Re2AlGaSi2 (rhenium aluminum gallium silicide) (P4mm, #99), superlattice with a 1 + 1 repeat | PET-OMAD-S (machine-learned potential) | Debye temperature from elastic constants 507.3 K
CaMgSn2O6 (Amm2), 1 + 1 superlattice | DD-RSH-CAM | calculated VBM–CBM gap 5.47 eV
Ga1 In3 S2 Se2 (Pm, #6) | DFT (PBEsol) | lattice parameter along the a axis 4.477 Å | unit-cell parameter b 3.962 Å | lattice parameter c 10.63 Å | ρ_calc 5.604 g/cm³ | average nearest-neighbor distance ⟨dNN⟩ 2.502 Å | angle β between the conventional lattice vectors a and c 90.31 deg
BaLaCuSe3 (P21/m) | DFT (r2SCAN) | formation energy per atom -1.86 eV per atom